First-principles data

NH2 on Mo(321) with 9.0 preadsorbed C atoms per nm², 1.11 nm² cell by RPBE//rev-vdW-DF2 (remark: the same calculation in rev-vdW-DF2 missed its lab check on clean surfaces; the surface itself rearranges; the layer rearranges into a higher form than its reference, and a lower one may exist; the search may have missed a lower arrangement of the layer; may include a further rebuilding of the surface) => formation energy w.r.t. NH3(g) + H2(g) -0.84 eV, change in adsorption energy relative to the clean surface (positive = weaker binding) 0.47 eV
CCHCHCC on Ru(10-11) by r2SCAN+rVV10//rev-vdW-DF2 (remark: the same calculation in rev-vdW-DF2 missed its lab check) => formation energy w.r.t. CH4(g) + H2(g) 5.04 eV
Cl_O in a-InGaZnO4 (cooling rate 270 K/ps), at an O site originally bonded to Ga at 1.82 Å, In at 2.14 Å, In at 2.32 Å, Fermi level at the conduction band minimum, against ½Cl2 and ½O2 by DD-PBE0 (remark: a learned potential made the glass; not checked against measurements; one site in one model; includes a lasting rearrangement of the glass) => E_form, charge state +1 1.85 eV, E_form, charge state -1 2.01 eV
further O atom added to Rh(111) with an existing O coverage of 5.1 atoms nm⁻², 1.57 nm² cell by RPBE//rev-vdW-DF2 (remark: the same calculation in rev-vdW-DF2 missed its lab check on clean surfaces) => formation energy w.r.t. H2O(g) + H2(g) 1.17 eV